First-principles data

We ran r²SCAN on r²SCAN+rVV10 geometries on the adsorbed product of the step S-H* + SiH3(NiPr2) → S-SiH3* + HNiPr2 on zb-ZnS(110) with one H$_{2}$S per outermost Zn, 1/3 dissociated into SH + H (coverage 0.82 per nm²) (remark: the surface is metastable, as it has a lower form; the product may have lower forms) and found that its ΔE$_{vac}$ (adsorbate-covered minus adsorbate-free surface) is 0.00 eV. When reacted SiMe3Cl (split into C3H9Si (on O) and Cl (on In)) on bixbyite (Ia-3) In$_{2}$O$_{3}$ with a hydroxylated (111) face carrying bridging OH at an areal density of 3.4 nm⁻² (coverage 0.56 per nm²) is calculated with r²SCAN on r²SCAN+rVV10 geometries (remark: other products may be lower), the ΔE$_{vac}$ (adsorbate-covered minus adsorbate-free surface) is 0.50 eV. We ran r²SCAN on r²SCAN+rVV10 geometries on intact adsorbed HNMe2 on fluorine-terminated m-HfO$_{2}$(001) with a bridging F density of 7.6 nm⁻² (coverage 0.95 per nm²) (remark: one of several forms of this termination; the surface is metastable, as it has a lower form) and found that its ΔE$_{vac}$ (adsorbate-covered minus adsorbate-free surface) is -0.87 eV. When reacted SiMe3Cl (split into C3H9Si (on O) and Cl (on Zr)) on fluorine-terminated m-ZrO$_{2}$(001) with a bridging F density of 7.5 nm⁻² (coverage 0.93 per nm²) is calculated with r²SCAN on r²SCAN+rVV10 geometries (remark: other products may be lower), the ΔE$_{vac}$ (adsorbate-covered minus adsorbate-free surface) is -0.24 eV. When intact adsorbed W(NtBu)2(NMe2)2 on β-Si$_{3}$N$_{4}$ (0001) surface without adsorbates (coverage 0.67 per nm²) is calculated with r²SCAN on r²SCAN+rVV10 geometries (remark: the surface is metastable, as it has a lower form; partly dissociated, with a bond stretched by over 18%), the ΔE$_{vac}$ (adsorbate-covered minus adsorbate-free surface) is -1.70 eV. We ran r²SCAN on r²SCAN+rVV10 geometries on intact adsorbed pyridine on AlN(0001), with three F for every four top Al atoms (coverage 1.00 per nm²) (remark: the slab has an unscreened polarization field; a bond of the surface opens) and found that its ΔE$_{vac}$ (adsorbate-covered minus adsorbate-free surface) is -0.36 eV. We ran r²SCAN on r²SCAN+rVV10 geometries on the adsorbed product of the step O-H* + AlMe2Cl → O-AlMeCl* + CH4 on amorphous Ta$_{2}$O$_{5}$ surface at a coverage of 4.7 OH per nm² (coverage 0.79 per nm²) (remark: one small patch, and a learned potential made the glass; the surface is metastable, as it has a lower form; the product may have lower forms) and found that its ΔE$_{vac}$ (adsorbate-covered minus adsorbate-free surface) is 0.77 eV. When intact adsorbed trisilylamine on pristine p(2×2)-reconstructed Ge(100) with buckled dimers (coverage 0.78 per nm²) is calculated with r²SCAN on r²SCAN+rVV10 geometries (remark: at best metastable, as a reacted form is lower), the ΔE$_{vac}$ (adsorbate-covered minus adsorbate-free surface) is -0.65 eV. When reacted O3 (turned into CH3O3 (with CH3 from the slab, on Si)) on TMS-silylated amorphous SiO$_{2}$ with 2.1 O-SiMe3 and 2.1 OH per nm² (coverage 0.69 per nm²) is calculated with r²SCAN on r²SCAN+rVV10 geometries (remark: one small patch, and a learned potential made the glass; the surface is metastable, as it has a lower form; other products may be lower), the ΔE$_{vac}$ (adsorbate-covered minus adsorbate-free surface) is 0.34 eV. When intact adsorbed Mo(C6H6)2 on amorphous Al$_{2}$O$_{3}$ surface at a coverage of 7.2 OH per nm² (coverage 0.90 per nm²) is calculated with r²SCAN on r²SCAN+rVV10 geometries (remark: one small patch, and a learned potential made the glass; the surface is metastable, as it has a lower form), the ΔE$_{vac}$ (adsorbate-covered minus adsorbate-free surface) is -0.18 eV. We ran r²SCAN on r²SCAN+rVV10 geometries on intact adsorbed TaCl5 on clean GaN(10$\bar{1}$0) (coverage 1.01 per nm²) (remark: partly dissociated, with a bond stretched by over 18%) and found that its ΔE$_{vac}$ (adsorbate-covered minus adsorbate-free surface) is 0.83 eV. We ran r²SCAN on r²SCAN+rVV10 geometries on intact adsorbed HNMe2 on silicon (100) surface (2×1) whose dimers each carry one hydrogen atom and one OH group, with all the groups on the same side of the row (coverage 0.85 per nm²) (remark: the surface is metastable, as it has a lower form) and found that its ΔE$_{vac}$ (adsorbate-covered minus adsorbate-free surface) is -0.40 eV.